gaseous Ca(O2CH)2 (name: bis(formato)calcium) was studied in ωB97X-D3(BJ), where its charge on the Ca atom from Hirshfeld population analysis (HPA) equals 0.89 e and its Hirshfeld charge on each formato ligand equals -0.45 e.
Within ωB97X-D3(BJ), gaseous Ca(OH)⁻ (singlet, anion of: hydroxocalcium) is found to have a charge on the Ca atom from Hirshfeld population analysis (HPA) of -0.52 e and a Hirshfeld (stockholder) charge of coordinated OH of -0.48 e.
Within ωB97X-D3(BJ), gaseous CaF⁺ (singlet, cation of: calcium monofluoride) is found to have a charge on the Ca atom from Hirshfeld population analysis (HPA) of 1.39 e and a charge on the F atom from Hirshfeld population analysis (HPA) of -0.39 e.
gaseous Ca(allyl)2 (name: bis(allyl)calcium) was studied in ωB97X-D3(BJ), where its charge on the Ca atom from Hirshfeld population analysis (HPA) equals 0.65 e and its Hirshfeld charge on each allyl ligand equals -0.32 e.